First-principles data

## hydroxylated m-ZrO2(-111) slab with 4.5 bridge-bonded OH per nm² of surface, surface Zr atom (bonded to 6 O, and to O of the adsorbate; 1.5 Å below the adsorbate-free surface's top heavy atom; one of 2 alike) beside reacted hexafluoroacetylacetone (enol) (split into C5HF6O2 (on Zr) and H (on O)), coverage 0.75 per nm²
HSE06 ΔSCF on r2SCAN+rVV10 geometries results
remark: its lab check passed, but had no case like this; other products may be lower; less sure for a transition metal in a compound
ΔBE(Zr 3d5/2) vs. the substrate peak: 0.11 eV